Q: What does r²SCAN ΔSCF on r²SCAN+rVV10 geometries give for a surface N atom (bonded to 2 H and 2 Si; donating an H bond to Cl, donating 2 H bonds to O; 1.3 Å below the adsorbate-free surface's top heavy atom) beside intact adsorbed TaCl5 on OH- and NH-covered beta-phase Si3N4(0001) (6.0 and 6.0 per nm², respectively) (adsorption density 0.67 nm⁻²) (remark: its lab check passed, but had no case like this; the surface is metastable, as it has a lower form; a bond of the surface opens)?
A: The core-level N 1s binding energy (from the vacuum level of the adsorbate-free surface, calibrated to one measured line) is 405.73 eV, the core-level N 1s binding-energy shift (relative to the substrate's own line) is 2.90 eV, the initial-state part of the N 1s shift (relative to the substrate's own line) is 2.33 eV and the final-state (screening) part of the N 1s shift (relative to the substrate's own line) is 0.57 eV.

Task: estimate the hybrid DFT (HSE06) result for Te_{O} in B4 zinc oxide (charge +1, spin 1/2, about C1 symmetry, nucleus: O with 4 Zn at 1.95 to 1.99 Å, 3.42 Å from the atom with the most spin).
Answer: isotropic ¹⁷O hyperfine coupling a -11.8 MHz, axial ¹⁷O hyperfine coupling b (A∥ = a + 2b) -5.79 MHz, quadrupole coupling eQVzz/h of ¹⁷O -1.07 MHz, field-gradient asymmetry η 0.29, net spin on the atom (in its Voronoi cell) 0.035 electrons and net s spin on the atom (in its PAW sphere) 0.002 electrons

Task: estimate the rev-vdW-DF2//r²SCAN+rVV10 result for the reaction InCl3(g) → InCl2* + Cl* (dissociative adsorption; InCl2 goes to the Ge rest atom and Cl to the Ge adatom) at an adatom and the nearest rest atom (bare Ge and bare Ge) on clean Ge(111)-2×2 adatom surface (slab model with a 1.66 nm² lateral cell) (remark: r2SCAN+rVV10 missed its lab check on barriers; the saddle may be that of another motion).
Answer: activation barrier (from the adsorbed state) 0.35 eV, transition-state energy (relative to the separated reactants) -1.51 eV and reverse barrier 0.00 eV

Q: What does r²SCAN+rVV10 with HSE06 band edges + a hydrogenic model with r²SCAN's band mass give for P_{Se} in triclinic ordered GeSe0.75S0.25 (P-1, triclinic) (ordered alloy, Wyckoff position 2i, coordinated by 3 Ge at a mean distance of 2.56 Å, growth conditions minimizing its formation energy, μ_P = -0.09 eV and μ_Se = -0.48 eV referenced to the elemental phases) (remark: not checked against measurements)?
A: The formation energy with Fermi level at valence band top (charge 0) is 1.11 eV.

Q: What does DD-PBE0 on HSE06 geometries give for the Ge_{Ga}-Va_{N} complex in alpha-gallium nitride (charge +1, spin 1/2, about C3v symmetry, nucleus: Ge with 3 N at 1.92 Å, part of the defect and with the most spin) (remark: the isotropic part lacks core polarization)?
A: The isotropic ⁷³Ge hyperfine coupling a is -422 MHz and the axial ⁷³Ge hyperfine coupling b (A∥ = a + 2b) is -13.3 MHz.

Task: estimate the B3LYP-D4/C-PCM result for the reaction intermediate for cleavage of the Zn–Te bond in Zn(OH)(H2O)2-TeH (ZnTe cluster model) by H3PO4 in aqueous solution (3 further explicit waters, etchant at 1 mol/L, a path on which the metal first binds the new group; at this point: with the bond whole and a new group other than water on the metal).
Answer: Zn-Te distance (bond to the leaving group) 2.573 Å

Q: What does r²SCAN+rVV10//rev-vdW-DF2 give for the reaction HCl* → Cl* + H* on Si-terminated PtSi(011) (axes b < a < c) precovered with 6.3 Cl per nm² (1.58 nm² cell) (remark: not checked against measurements; the layer rearranges into a higher form than its reference, and a lower one may exist; the surface itself rearranges)?
A: The reaction energy (each species adsorbed separately) is -0.09 eV.

Task: estimate the DFT (r2SCAN) result for an O atom (bonded to 1 In, 1 Ga and 2 Zn; 3.04 Å from the defect) at an O vacancy holding one H (charge +1; as H on metal; the missing O was bonded to 2 In and 1 Ga; nearest metals In at 2.0 Å, Ga at 2.0 Å, In at 2.1 Å, Ga at 3.2 Å and Zn at 3.6 Å) in amorphous In-Ga-Zn oxide (In:Ga:Zn = 2:1:2) (remark: not checked against measurements; a learned potential made the glass; includes a lasting rearrangement of the glass; without the cell's charged background, about 0.2 eV higher per unit of positive charge; with the core hole its sign may differ).
Answer: initial-state O 1s binding-energy shift (relative to its element's mean in the defect-free film) -0.03 eV and initial-state O 1s binding-energy shift (relative to the same atom without the defect) 0.01 eV

Task: estimate the r²SCAN+rVV10 result for the reaction As-Se + HCl → As-Cl + H-Se of one molecule with one As-Se bond in amorphous As2Se3 (at one 2.43 Å bond picked for a low transition state and for a low product, with the attacked As bonded to 3 Se, and the leaving Se to 2 As at an angle of 88° to the bond) (remark: a learned potential made the glass).
Answer: calculated gap of the cell at Γ (before the molecule comes) 1.42 eV, calculated gap of the cell at Γ (with the molecule beside it, before it reacts) 1.37 eV and calculated gap of the cell at Γ (in the product) 1.40 eV

Q: What does rev-vdW-DF2 give for the elementary step P(CH3)3* → P(CH3)2* + CH3* over Al/Cu-terminated η2-CuAl(001) with lattice axes ordered b < c < a?
A: The C-P distance in the transition state (breaking bond) is 2.41 Å, the magnitude of the transition state's imaginary frequency (rigid slab) is 348 cm-1, the net Bader charge on the adsorbate in the transition state is -0.75 e and the zero-point correction to the forward barrier is -0.11 eV.

Task: estimate the CCSD(T)//ωB97X-D3(BJ) result for gaseous Co(NMe2)2 (name: bis(dimethylamido)cobalt) (remark: not checked against measurements).
Answer: vertical ionization energy 6.98 eV

Q: What does DFT (PBEsol) give for the band of the Si-O stretch of OH bonded to Si (mixed with the symmetric N-C stretch of CH3 bonded to N; one mode per cell) at the reacting site after the step O-H* + HfCp(NMe2)3 → O-Hf(NMe2)3* + CpH on α-cristobalite SiO2(101) surface with 4.9 single silanol groups per nm² (computational cell 1.6 nm² in area) (remark: not checked against measurements; the product may have lower forms)?
A: The infrared intensity (per cell, field normal to the surface) is 26 km/mol.

Q: What does LAK on r²SCAN geometries give for a Ga atom (bonded to 4 O; 3.84 Å from the defect) at an O vacancy (charge 0; the missing O was bonded to 3 Ga; nearest metals Ga at 1.6 Å, Ga at 1.7 Å, Ga at 2.3 Å, Ga at 2.9 Å and Ga at 3.1 Å) in amorphous In-Ga oxide (In:Ga = 1:2) (remark: such values missed their lab check; a learned potential made the glass)?
A: The quadrupole coupling C_Q of ⁷¹Ga is 11.3 MHz.

Task: estimate the LAK on r²SCAN geometries result for an O atom (bonded to 1 Ga and 3 Zn; 2.21 Å from the defect) at interstitial H (charge -1; as a hydroxyl; nearest metals Ga at 2.4 Å, Ga at 2.6 Å, Zn at 2.6 Å, Zn at 2.8 Å and Zn at 3.0 Å) in amorphous GaZnO_x (Ga/Zn = 1/2) (remark: such values missed their lab check; a learned potential made the glass; metals trap two of the electrons, and in HSE06 such forms are almost never as stable as charge +1).
Answer: quadrupole coupling C_Q of ¹⁷O -2.45 MHz

Task: estimate the optB88-vdW on rev-vdW-DF2 geometries result for an ordered monolayer of the carboxylic acid C7H5F9O2 (R-COOH → RCOO* + ½ H2, R = 1H,1H,2H,2H-perfluorohexyl) on bare Ni(111) surface (areal density 3.21 nm⁻², 1-molecule supercell) (remark: not checked against measurements; uncertain by about 0.2 μB).
Answer: change in the ferromagnetic slab's spin moment on coating 0.1 μB per molecule

Q: What does RPBE//r²SCAN+rVV10 give for a neutral In atom on Ge's site in clean Ge(111)-2×2 with adatoms (1.66 nm² cell) (remark: r2SCAN+rVV10 missed its lab check; may include the trapping of the dopant's carrier)?
A: The segregation energy from the sixth atomic layer to an adatom's place (negative if favourable) is -1.01 eV, the segregation energy from the sixth atomic layer to the top atomic layer (a site that bears an adatom) (negative if favourable) is -0.46 eV, the segregation energy from the sixth atomic layer to the top atomic layer (a threefold site) (negative if favourable) is 0.29 eV, the segregation energy from the sixth atomic layer to the second atomic layer (negative if favourable) is 0.05 eV and the segregation energy from the sixth atomic layer to the third atomic layer (negative if favourable) is -0.15 eV.